Calculations on Cs2Rb2IrCuC4 [P3m1] with HSE03 (remark: doubtful: it includes the strain energy of another functional's geometry) yield a mixing energy relative to Rb4IrCuC4 and Cs4IrCuC4 in the P-3m1 structure of 4.860 meV/atom.